La4Sn3 [#220], neutral Sn vacancy, supercell of 28 atoms by r²SCAN+SOC => average DOS within approximately ±0.4 eV of the Fermi level 0.798 states/eV per atom
Mg8Pd2Ag4SnSi [C2/m] by MGGAC => average DOS within approximately ±0.4 eV of the Fermi level 0.267 states/eV per atom
ordered MoSi0.5Ge1.5 [#8], neutral Ge vacancy (next to 5 Ge and 5 Mo), supercell of 36 atoms by HSE06 => average DOS within approximately ±0.4 eV of the Fermi level 0.314 states/eV per atom
Ti2PtPdGa2 [#187], Ge-on-Ga substitution (next to 3 Pd, 2 Pt and 6 Ti), 1-in-12 replacement by r²SCAN+SOC => average DOS within approximately ±0.4 eV of the Fermi level 0.647 states/eV per atom
ScZrSi [P-62m], neutral Zr vacancy, 27-atom cell by PBEsol => average DOS within approximately ±0.4 eV of the Fermi level 0.976 states/eV per atom
Ba2Mg3Zn [R-3m], neutral Ba vacancy, 24-atom cell by r2SCAN => average DOS within approximately ±0.4 eV of the Fermi level 0.797 states/eV per atom
Ca2CuO3 [#71], H-on-O substitution (next to 1 Cu), 16.7% H doping by LDA (remark: doubtful: the average over energy may be far from the value at the Fermi level itself, and can even change the other way) => average DOS within approximately ±0.4 eV of the Fermi level 0.242 states/eV per atom
Si4C3Ge [#25], N-on-C substitution (site 2 of 2), 1-in-12 replacement by r2SCAN => average DOS within approximately ±0.4 eV of the Fermi level 0.084 states/eV per atom
Nb3Te4 [P63/m], Cl substituting for Te (6-fold site), 1 in 16 by r2SCAN => average DOS within approximately ±0.4 eV of the Fermi level 0.378 states/eV per atom
Hf5Zr2C3N4 [#8], Ti-on-Zr substitution (next to 3 C and 3 N), 1-in-6 replacement by PBEsol => average DOS within approximately ±0.4 eV of the Fermi level 0.247 states/eV per atom
FeGeO3 clinopyroxene by r2SCAN (remark: doubtful) => average DOS within approximately ±0.4 eV of the Fermi level 0.145 states/eV per atom
Nb9AlB17 [C2/m], close pair by HSE06 => average DOS within approximately ±0.4 eV of the Fermi level 0.292 states/eV per atom